PBEsol on HSE06 geometries run on 4H-SiC (P63mc), Mg–Ti defect pair (Mg_{Si}–Ti_{Si}), 4H polytype, charge -1, spin 1/2, on the quasi-cubic site of Si and the quasi-cubic site of Si, about C1 symmetry, nucleus: C with 3 Si at 1.85 to 1.87 Å and 1 Mg at 2.18 Å, with the most spin finished: isotropic ¹³C hyperfine coupling constant = 27.3 MHz, dipolar ¹³C hyperfine coupling constant T (A∥ = a_iso + 2T) = 36.0 MHz, spin density integrated over the atom's Voronoi cell = 0.385 electrons
r2SCAN run on S on Si's site with added H near the interface of SiO2 on Si(001), 4.0 Å into the Si from interface 1 (remark: one site in one model; not checked against measurements) finished: Eb (positive if bound) vs. H_i at a depth of 7.1 Å in Si, at EF = Ev(Si) = 1.61 eV, Eb (relative to H_i at 7.1 Å depth in Si, EF = EV + Eg/2 of Si, positive if bound) = 1.99 eV, hydrogen binding energy relative to its interstitial position 7.1 Å into the silicon (Fermi energy at the conduction-band minimum of Si, positive if favourable) = 1.92 eV
ωB97X-D3(BJ) run on transition state of the gas-phase abstraction Al(CH3CH(CH3)O)(CH3)2 + Br → Al(CH3CH(CH3)O)(CH2)(CH3) + HBr, doublet path finished: length of the C-H bond being cleaved = 2.17 Å, Mayer bond index of the breaking C···H bond = 0.08, interatomic distance R(Br-H) of the incipient bond = 1.44 Å, Br–H Mayer bond order (forming bond) = 0.88
HSE06-D3(BJ)//r2SCAN+rVV10 run on hydroxylated wurtzite ZnO(0001) (5.6 bridging OH nm⁻²), reaction O-SnCl3* + H2O → O-SnCl2(OH)* + HCl (co-reactant's ligand exchange; following O-H* + SnCl4 → O-SnCl3* + HCl; the grafted Sn is bonded to one O and one OH of the surface), 1.08 nm² cell (remark: not checked against measurements; the polar slab has an unscreened field) finished: E_ads of the unreacted molecule (negative = bound) = -1.41 eV, reaction energy ΔE, separated reactants → separated products = 0.68 eV, E(separated products, best site found) − E(separated reactants) = 0.22 eV, reaction energy ΔE, separated reactants → adsorbed products (before desorption) = 0.16 eV, ΔE_des of the gaseous product = 0.52 eV
r2SCAN on HSE06 geometries run on cubic Y2O3 (Ia-3), Al on Y's site next to Zr on Y's site, charge 0, spin 1/2, on the Y site with 6 O at a mean 2.28 Å and the Y site with 6 O at a mean 2.28 Å, about C1 symmetry, nucleus: O with 1 Al at 1.83 Å and 3 Y at 2.40 to 2.46 Å, 2.42 Å from the atom with the most spin finished: electric quadrupole interaction constant eQV_zz/h of O-17 = -2.18 MHz, spin density integrated over the atom's Voronoi cell = 0.045 electrons
PBE0-D3(BJ)/SMD//B3LYP-D4 run on acid-promoted Hf-O bond hydrolysis of Hf(OH)3-OSi(OH)3 by H3O⁺ in aqueous solution (cluster model of Hf silicate), 3 further explicit waters, etchant at 1 mol/L, hydrolysis (remark: this method missed its lab check; the change with temperature is unreliable; the metal has fewer neighbors than in many solids, so may react far more easily than its film; the metal may hold too few waters; ωB97M-V's barriers on metals are below measured ones; forms with a further bridge, which can be much lower, were left out) finished: log10 of the pseudo-first-order Eyring rate constant per bond in s⁻¹ at 80 °C and 1 mol/L etchant = 3.8, log10 of the pseudo-first-order Eyring rate constant per bond in s⁻¹ at 160 °C and 1 mol/L etchant = 5.2
rev-vdW-DF2 run on reaction Ti(CH3CH(CH2)O)(CH3CH(CH3)O)3* → Ti(CH3CH(CH3)O)3* + CH3CH(CH2)O* on Si/Ti-terminated Ti5Si3(0001) (remark: the program warned about an electronic state; the barrier may be too low, as DFT didn't follow the whole path) finished: breaking Ti-O bond distance at the TS = 2.70 Å, magnitude of the imaginary frequency at the transition state in the rigid-slab approximation = 63 cm-1, q_Bader(ads) at the TS = -1.21 e, zero-point energy correction to the forward activation energy = 0.01 eV
ωB97M-V//ωB97X-D3(BJ) run on the gas-phase dissociative ionization e⁻ + HfF3(NMe2) → HfF3 + NMe2⁺ (rearranged) + 2 e⁻ (remark: not checked against measurements) finished: Eth (thermochemical, 0 K) = 9.88 eV
rev-vdW-DF2 run on reaction Ru(dmbd)(CO)3* → Ru(dmbd)(CO)2* + CO* on Ru(0001) precovered with 3.8 CO per nm², 1.59 nm² cell, dmbd: 2,3-dimethylbutadiene (remark: this method missed its lab check on clean surfaces' barriers; the clean surface's value is doubtful) finished: change in apparent activation energy relative to the clean surface, both measured from the gas phase = 0.02 eV
HSE06-D3(BJ)//r2SCAN+rVV10 run on hydroxylated α-cristobalite SiO2(101) (4.9 OH/nm², single silanols), etch step (*O)3SiF + HF(g) + H2O(g) → (*O)2SiF2 + *OH + H2O(g) (HF breaking the Si-O back bond, with H2O as the proton's relay; biaxially strained by -4%), 1.50 nm² cell (remark: r2SCAN+rVV10 missed its lab check on barriers; a better way to the gas may need less) finished: overall activation barrier including desorption (largest uphill energy difference from any state to a later one) = 1.53 eV
HSE06 on r2SCAN+rVV10 geometries run on freestanding (011)-oriented HfO2 thin film 8 cation layers thick, cut from the ferroelectric orthorhombic Pca2_1 phase, polar axis c, with 1 × (O²⁻ added on the positive face and O²⁻ taken off on the negative face) per 37 Å² cell (remark: not checked against measurements; includes the effect of the field from its faces' net charge; the bare film is only metastable; it may have no barrier to the lower form; only metastable) finished: per-pair energy of adding charges to the surfaces of the bare film (negative means energetically favourable) = 0.182 eV
r2SCAN run on Al3Ni (Pnma), rearranged defect that replaces one Al with N finished: distance from the N defect atom to the nearest Al site of the perfect lattice = 1.56 Å
r2SCAN run on cubic Si (Fd-3m), Si-site W at a perfect (undissociated) screw dislocation, Burgers vector 1/2⟨110⟩, line along ⟨110⟩, core structure: glide set, reconstructed with a double period, one defect per 15.4 Å of line finished: dNN(W) at the dislocation core, q = 0 = 2.38 Å, Löwdin atomic charge of W at the dislocation core (defect charge state 0) = 0.24 e, separation between the most favourable binding site and the centre of the dislocation core in charge state 0 = 2.1 Å, Voronoi excess volume, before segregation, of its most favourable core site at charge 0 = 1.9 %
TASK run on As_Ga near the Al2O3/In0.5Ga0.5As(001) heterointerface on the cation-terminated face, 3.1 Å into the In0.5Ga0.5As from interface 1, the upper cation-terminated (001) face of In0.5Ga0.5As against Al2O3, at a site bonded to 4 As (remark: one site in one model; the defect moves or rebonds away from this site; the same calculation in HSE06 missed its lab check) finished: spacing of the (q/q−1) and (q+1/q) charge transition levels, U_eff = ε(q/q−1) − ε(q+1/q), at q = +1 = 0.28 eV
r2SCAN on r2SCAN+rVV10 geometries run on a-GeSe2, reaction Ge-Se + HCl → Ge-Cl + H-Se of one molecule with one Ge-Se bond, at one 2.5 Å bond picked for a low transition state, with the attacked Ge bonded to 3 Se, and the leaving Se to 2 Ge at an angle of 93° to the bond (remark: not checked against measurements; a learned potential made the glass) finished: energy of the pre-reaction complex relative to the gas-phase molecule and the bare glass = -0.18 eV
r2SCAN+rVV10 run on a-GeS2, one Kr atom, at one cell's lowest site, centred 3.35 Å from the nearest atom of the undisturbed glass, closest contact Kr to S 3.43 Å, at rest (remark: a learned potential made the glass) finished: maximum guest harmonic frequency in the frozen-host approximation = 70 cm-1, 2nd highest guest harmonic frequency in the frozen-host approximation = 50 cm-1, harmonic wavenumber ν̃ of the 3rd highest guest mode in a rigid glass matrix = 30 cm-1
ωB97M-V/SMD//B3LYP-D4 run on the aqueous cleavage of the Si-O bond of Si(OSiH3)2F-OSiH3 (a cluster model of SiO2) by water (helped by acetic acid), 3 further explicit waters, etchant at 1 mol/L, associative path (remark: this method missed its lab check; the change with temperature is unreliable) finished: effective activation Gibbs energy at 80 °C (maximum rise above the lowest preceding minimum, reactants included) = 76.5 kJ/mol, log10 of the pseudo-first-order Eyring rate constant per bond in s⁻¹ at 80 °C and 1 mol/L etchant = 1.5
r2SCAN+rVV10 run on unsupported 6-cation-layer ZrO2 (101) slab cleaved from the tetragonal P42/nmc phase, indexed on a 3.6 × 3.6 × 5.2 Å cell, bare, doped with 1 Ti for Zr per 45 Å² cell, dopants in the middle layers (remark: not checked against measurements) finished: average bond-vector change from doping in the 1-from-surface cation layer, both-face mean = 0.09 Å, average bond-vector change from doping in the 2-from-surface cation layer, both-face mean = 0.09 Å, average bond-vector change from doping in the 3-from-surface cation layer, both-face mean = 0.14 Å
rev-vdW-DF2 run on Si2Cl6 on Mo3Si(110) with Si termination and an I precoverage of 5.2 per nm², 1.35 nm² cell finished: net Bader charge of the adsorbate = -0.06 e, ΔWF on adsorption = -0.07 eV, upper end of the adsorbate's harmonic vibrational spectrum = 592 cm-1
HSE06-D3(BJ)//r2SCAN+rVV10 run on otherwise Cl-covered Si(001)-2×1, reaction F* + H* → HF(g) (recombinative desorption) at the two atoms of one dimer (Si-F and Ge-H), 2.36 nm² cell (remark: not checked against measurements) finished: reaction energy to the separated products = 2.65 eV, reaction energy to the bound products, pre-desorption = 2.33 eV, energy required to desorb the gaseous product = 0.32 eV
r2SCAN run on PtAl (P213), free-standing 3.1 nm thick (110) film, 54 atomic layers, both faces Al-terminated and cut 0.65 Å above the next Al/Pt layer, 300 K, current along [001] (remark: not checked against measurements) finished: ballistic conductance per unit width = 9.69 G₀/nm, ballistic conductance per unit cross-sectional area = 0.242 ×10¹⁵ S/m², conductance per unit cross section relative to bulk in the ballistic limit = 1.20, electrical conductivity normalized to the bulk value for the same constant relaxation time = 0.896
HSE06+D3(BJ) run on Se vacancy with added F near the interface of h-BN on monolayer WSe2, 1.6 Å into the monolayer WSe2 from interface 1 (remark: one site in one model; shallow levels aren't counted; includes a wider rearrangement of the stack) finished: q_stable at EF = EV(monolayer WSe2) = 1 e, most stable charge state for EF at the CBM of single-layer WSe2 = -1 e
rev-vdW-DF2 run on Al(dmap)(CH3)2 adsorbed on Al/Ni-terminated NiAl(110) precovered with 2.4 dmap per nm², 1.64 nm² cell, dmap: 1-dimethylamino-2-propoxide (remark: the layer has a lower arrangement that the search missed) finished: net Bader charge of the adsorbate = -0.01 e, ΔWF on adsorption = -0.19 eV, upper end of the adsorbate's harmonic vibrational spectrum = 3057 cm-1
RPBE//rev-vdW-DF2 run on H loss from adsorbed AlH(CH3)2 to give Al(CH3)2* and H* on the Al/Sc termination of Al3Sc(111) after preadsorption of 8.6 Br atoms nm⁻², 1.16 nm² cell (remark: the saddle has no imaginary mode on a rigid slab; the reactant is unbound in this method, so this means little; the top lies below the separated reactants or products) finished: reaction barrier measured from the adsorbed reactant = -0.09 eV